DFT results

PdPtCu$_{2}$ (P4/mmm, No. 123) by EAM (force field) (remark: doubtful: the cell and its end members may not have kept one structure) => energy of mixing from PdCu and PtCu in the Pm-3m structure 33.93 meV/atom